Calculated properties

Cd2AgSn2 (space group I41/amd) | PBE | formation energy: 0.08 eV per atom
WMoS4 (space group P-6m2), +2.4% uniaxial strain along [11-20] | PBE+D3(BJ) | lattice constant c: 12.06 Å | density: 6.415 g/cm³ | mean distance to the nearest neighbour: 2.396 Å | shortest distance from S to its first shell of neighbours: 2.393 Å | longest distance from S to its first shell of neighbours: 2.419 Å | mean transverse strain: -0.430 %
LiInPI (space group R3m) | PBE | calculated band gap: 1.08 eV
ordered In₀.₅Al₀.₅GaO₃ (space group #8), +2.4% uniaxial strain along [100] | r2SCAN | longest distance from In to its first shell of neighbours: 2.046 Å | mean transverse strain: -3.229 %